Computed values

the NdMn$_4$Si$_2$(010) surface (#65) was studied in r²SCAN, where its workfunction equals 2.36 eV.

The (111) facet of beta-brass (CuZn) (#221) was studied in r²SCAN, where its surface energy equals 1.52 J/m^2.

the Ti$_3$Ni$_4$Ga$_2$(10$\bar{1}$7) surface (#166) (NM calculation) was studied in r²SCAN, where its workfunction equals 3.76 eV.

Within r2SCAN+U, Mg$_2$Ni$_2$Ta$_2$O$_9$ (#165) (metal: Mg) is found to have a reduction potential vs. Mg of 1.87 V, a specific capacity for the first step of reduction by magnesium of 160 mAh/g, an oxidative stability limit versus magnesium of 3.07 V and a gravimetric capacity from magnesium released in the initial oxidation step of 60 mAh/g.

the Pd$_3$Cu$_3$Ga$_2$(010) surface (#47) was studied in r²SCAN, where its surface energy equals 1.56 J/m^2.

the Hf$_4$BN$_2$(10$\bar{1}$7) surface (#166) was studied in PBEsol, where its workfunction equals 3.99 eV.

Within RPBE, the (110) surface of VFe (Pm-3m) is found to have an E$_{ads}$(H) from RPBE of -0.62 eV, an OH adsorption energy (RPBE) of -1.29 eV and a RPBE-calculated ΔE$_{ads}$(H) − ΔE$_{ads}$(OH) of 0.66 eV.

Within HSE06, Ni$_2$V$_4$O$_9$ (#165) is found to have a computed minimum direct energy gap of 2.26 eV, a theoretical density of 5.22 g/cm3 and an energy relative to competing phases of 14 meV/atom.

Within r²SCAN, $\mathrm{Cl_{i}}$ in Zr$_4$InN$_2$ (#63) is found to have a volume occupied by a single inserted Cl atom of 30.0 Å^3 and a total magnetic moment of the cell with one extra Cl atom relative to the pristine cell of 0.00 μB.

Within r²SCAN, the MgPt$_6$Al$_8$(12$\bar{3}$2) surface (#148) is found to have a surface energy of 1.53 J/m^2.

Within r2SCAN (on a learned potential's structures, which DFT didn't relax again where its forces were small, with any size correction from that potential's own relaxations), MnSb2O6 (P-31m) (remark: here with no correction for the supercell's size) is found to have an O vacancy migration barrier along the lowest-energy path of 1.33 eV.

$\mathrm{He_{i}}$ in NaCl-type scandium phosphide was studied in r²SCAN, where its binding energy E$_b$ of one inserted He atom equals -2.64 eV, its volume occupied by a single inserted He atom equals 7.8 Å^3 and its total magnetic moment of the cell with one extra He atom relative to the pristine cell equals 0.00 μB.